GaN(101̄0) with coadsorbed NH₂ and H, one on each first-layer Ga and N atom, respectively, Cl atom (bonded to Mo; Cl-Mo 2.32 Å) of intact adsorbed MoO2Cl2, θ = 1.01 nm⁻²
functional: r²SCAN ΔSCF on r²SCAN+rVV10 geometries
remark: not checked against measurements
ΔBE(Cl 2p3/2) vs. Cl bonded to Mo in MoO₂Cl₂(g): -3.93 eV
initial-state term of ΔEB(Cl 2p3/2) relative to Cl attached to Mo in MoO₂Cl₂ gas: -2.62 eV
electronic relaxation part of the chlorine 2p3/2 XPS shift, referenced to Cl attached to Mo in MoO₂Cl₂ vapour: -1.31 eV

β-Si₃N₄(101̄0) slab terminated by 4.5 NH₂ and 4.5 NH per square nanometer of surface, Cl atom (bonded to Si; one of 2 alike) of intact adsorbed SiH2Cl2, θ = 0.76 nm⁻²
functional: PBEsol ΔSCF on r²SCAN+rVV10 geometries
remark: not checked against measurements
ΔBE(Cl 2p3/2) vs. Cl bonded to Si in SiH₂Cl₂(g): -4.24 eV

bare α-Al₂O₃ (0001) substrate, Cl atom (bonded to In, and to Al of the surface; one of 3 alike) of intact adsorbed InCl3, θ = 0.73 nm⁻²
functional: r²SCAN ΔSCF on r²SCAN+rVV10 geometries
remark: not checked against measurements
ΔBE(Cl 2p3/2) vs. Cl bonded to In in InCl₃(g): -0.68 eV
initial-state term of ΔEB(Cl 2p3/2) relative to Cl attached to In in InCl₃ gas: 0.20 eV
electronic relaxation part of the chlorine 2p3/2 XPS shift, referenced to Cl attached to In in InCl₃ vapour: -0.88 eV

clean (100) surface of silicon with p(2×2) ordering of buckled dimers, Cl atom (bonded to Mo) of intact adsorbed MoO2Cl2, θ = 0.85 nm⁻²
functional: HSE06 ΔSCF on r²SCAN+rVV10 geometries
remark: not checked against measurements; at best metastable, as a reacted form is lower; less sure, as electrons probably drifted into a level that the hole pulls down
ΔBE(Cl 2p3/2) vs. Cl bonded to Mo in MoO₂Cl₂(g): -2.73 eV

bare m-ZrO₂(1̄11) surface, Cl atom (in Cl2Si; bonded to Si; one of 2 alike) of the adsorbed product of the step SiCl3* → SiCl2* + Cl* (earlier: Si2Cl6 dissociates at its bond to SiCl3; SiCl3 = trichlorosilyl), θ = 0.75 nm⁻²
functional: HSE06 ΔSCF on r²SCAN+rVV10 geometries
remark: not checked against measurements; the product may have lower forms
ΔBE(Cl 2p3/2) vs. Cl bonded to Si in Si₂Cl₆(g): -2.04 eV

(111) surface of iridium with 25% of its fcc hollows occupied by oxygen in a 2×2 superstructure, Cl atom (in Cl4Ta; bonded to Ta, and to Ir of the surface; Cl-Ta 2.79 Å, Cl-surface Ir 2.37 Å) of reacted TaCl5 (split into Cl4Ta (on Ir and O) and Cl (on Ir)), θ = 0.98 nm⁻²
functional: r²SCAN ΔSCF on r²SCAN+rVV10 geometries
remark: not checked against measurements; other products may be lower
ΔEB(Cl 2p3/2) + Φ(adsorbate-free surface), relative to the average over 5 Cl bonded to Ta in gaseous TaCl₅: -2.71 eV
initial-state part of the Cl 2p3/2 shift (relative to Cl bonded to Ta in gaseous TaCl5, a mean over 5 such atoms, after adding the adsorbate-free surface's work function): -0.15 eV
final-state (screening) part of the Cl 2p3/2 shift (relative to Cl bonded to Ta in gaseous TaCl5, a mean over 5 such atoms, after adding the adsorbate-free surface's work function): -2.56 eV

amorphous SiO2 with 4.1 OH per nm², Cl atom (bonded to Ta; Cl-Ta 2.26 Å) of intact adsorbed TaCl5, coverage 0.69 per nm²
functional: PBEsol ΔSCF on r²SCAN+rVV10 geometries
remark: not checked against measurements; one small patch, and a learned potential made the glass; the surface is metastable, as it has a lower form
Cl 2p3/2 core-level shift vs. the mean of the 5 Cl atoms bonded to Ta in gas-phase TaCl₅: -0.96 eV

amorphous HfO₂ with a surface fluorine density of 6.7 nm⁻², Cl atom (bonded to Zr, and to 2 Hf of the surface) of intact adsorbed ZrCl4, θ = 0.84 nm⁻²
functional: PBEsol ΔSCF on r²SCAN+rVV10 geometries
remark: not checked against measurements; one small patch, and a learned potential made the glass; the surface is metastable, as it has a lower form; a bond of the surface opens
ΔBE(Cl 2p3/2) vs. Cl bonded to Zr in ZrCl₄(g): -1.03 eV

amorphous InGaZnO₄ with 6.9 OH groups/nm², Cl atom (in Cl2Zr; bonded to Zr) of the adsorbed product of the step O-H* + O-ZrCl3* → (O)2ZrCl2* + HCl (earlier: ZrCl4 binds at O-H and loses Cl as HCl), θ = 0.86 nm⁻²
functional: r²SCAN ΔSCF on r²SCAN+rVV10 geometries
remark: not checked against measurements; one small patch, and a learned potential made the glass; the surface is metastable, as it has a lower form; the product may have lower forms
ΔBE(Cl 2p3/2) vs. Cl bonded to Zr in ZrCl₄(g): -3.35 eV
initial-state term of ΔEB(Cl 2p3/2) relative to Cl attached to Zr in ZrCl₄ gas: -2.50 eV
electronic relaxation part of the chlorine 2p3/2 XPS shift, referenced to Cl attached to Zr in ZrCl₄ vapour: -0.85 eV

bare Cu(100), Cl atom (in ClH2Si; bonded to Si) of the adsorbed product of the step SiH2Cl2 → SiH2Cl* + Cl*, coverage 0.99 per nm²
functional: PBEsol ΔSCF on r²SCAN+rVV10 geometries
remark: not checked against measurements; the product may have lower forms
Cl 2p3/2 binding energy shift relative to Cl bonded to Si in gas-phase SiH₂Cl₂ (work function of the adsorbate-free surface added): -2.79 eV

bare (101̄0) facet of hexagonal wurtzite ZnO, Cl atom (in Cl3Si; bonded to Si; Cl-Si 2.07 Å; one of 2 alike) of the adsorbed product of the step Si2Cl6 → SiCl3* + SiCl3* (SiCl3 = trichlorosilyl), θ = 0.75 nm⁻²
functional: r²SCAN ΔSCF on r²SCAN+rVV10 geometries
remark: not checked against measurements; the product may have lower forms
ΔBE(Cl 2p3/2) vs. Cl bonded to Si in Si₂Cl₆(g): -1.90 eV
initial-state term of ΔEB(Cl 2p3/2) relative to Cl attached to Si in Si₂Cl₆ gas: -0.73 eV
electronic relaxation part of the chlorine 2p3/2 XPS shift, referenced to Cl attached to Si in Si₂Cl₆ vapour: -1.17 eV

pristine Co(0001), Cl atom (in Cl3OW; bonded to W, and to 2 Co of the surface) of reacted WOCl4 (split into Cl3OW (on Co) and Cl (on Co)), θ = 1.19 nm⁻²
functional: RPBE ΔSCF on r²SCAN+rVV10 geometries
remark: not checked against measurements; other products may be lower
Cl 2p3/2 binding energy shift relative to Cl bonded to W in gas-phase WOCl₄ (work function of the adsorbate-free surface added): -2.19 eV